Computed values

Task: estimate the G0W0@ωB97X-D3(BJ)//ωB97X-D3(BJ) result for gaseous InMe(SH) (name: methyl(sulfanyl)indium) (remark: not checked against measurements).
Answer: vertical ionization energy from occupied level 7 (counted from the HOMO, degenerate levels as one) 13.7 eV, vertical ionization energy from occupied level 8 (counted from the HOMO, degenerate levels as one) 13.9 eV, vertical ionization energy from occupied level 9 (counted from the HOMO, degenerate levels as one) 14.2 eV, vertical ionization energy from occupied level 10 (counted from the HOMO, degenerate levels as one) 14.2 eV, vertical ionization energy from occupied level 11 (counted from the HOMO, degenerate levels as one) 21.6 eV and vertical ionization energy from occupied level 12 (counted from the HOMO, degenerate levels as one) 21.8 eV

Task: estimate the G0W0@ωB97X-D3(BJ)//ωB97X-D3(BJ) result for gaseous Co(MeCp)2 (name: bis(methylcyclopentadienyl)cobalt) (remark: not checked against measurements).
Answer: vertical ionization energy from occupied level 7 (counted from the HOMO, degenerate levels as one) 8.4 eV, vertical ionization energy from occupied level 8 (counted from the HOMO, degenerate levels as one) 8.5 eV, vertical ionization energy from occupied level 9 (counted from the HOMO, degenerate levels as one) 8.6 eV, vertical ionization energy from occupied level 10 (counted from the HOMO, degenerate levels as one) 8.8 eV, vertical ionization energy from occupied level 11 (counted from the HOMO, degenerate levels as one) 8.8 eV and vertical ionization energy from occupied level 12 (counted from the HOMO, degenerate levels as one) 8.9 eV

Q: What does G0W0@ωB97X-D3(BJ)//ωB97X-D3(BJ) give for gaseous allyl (name: allyl radical) (remark: not checked against measurements)?
A: The vertical ionization energy from occupied level 7 (counted from the HOMO, degenerate levels as one) is 16.5 eV, the vertical ionization energy from occupied level 8 (counted from the HOMO, degenerate levels as one) is 18.8 eV, the vertical ionization energy from occupied level 9 (counted from the HOMO, degenerate levels as one) is 21.6 eV, the vertical ionization energy from occupied level 10 (counted from the HOMO, degenerate levels as one) is 22.4 eV and the vertical ionization energy from occupied level 11 (counted from the HOMO, degenerate levels as one) is 25.2 eV.

Task: estimate the G0W0@ωB97X-D3(BJ)//ωB97X-D3(BJ) result for gaseous Mo(O)HCl (name: chlorohydridooxomolybdenum) (remark: not checked against measurements).
Answer: vertical ionization energy from occupied level 7 (counted from the HOMO, degenerate levels as one) 13.2 eV, vertical ionization energy from occupied level 8 (counted from the HOMO, degenerate levels as one) 13.5 eV, vertical ionization energy from occupied level 9 (counted from the HOMO, degenerate levels as one) 14.3 eV, vertical ionization energy from occupied level 10 (counted from the HOMO, degenerate levels as one) 14.8 eV, vertical ionization energy from occupied level 11 (counted from the HOMO, degenerate levels as one) 24.8 eV and vertical ionization energy from occupied level 12 (counted from the HOMO, degenerate levels as one) 28.9 eV

Task: estimate the G0W0@ωB97X-D3(BJ)//ωB97X-D3(BJ) result for gaseous GaH(OEt) (name: ethoxohydridogallium) (remark: not checked against measurements).
Answer: vertical ionization energy from occupied level 7 (counted from the HOMO, degenerate levels as one) 13.3 eV, vertical ionization energy from occupied level 8 (counted from the HOMO, degenerate levels as one) 13.7 eV, vertical ionization energy from occupied level 9 (counted from the HOMO, degenerate levels as one) 14.6 eV, vertical ionization energy from occupied level 10 (counted from the HOMO, degenerate levels as one) 15.8 eV, vertical ionization energy from occupied level 11 (counted from the HOMO, degenerate levels as one) 16.4 eV and vertical ionization energy from occupied level 12 (counted from the HOMO, degenerate levels as one) 20.3 eV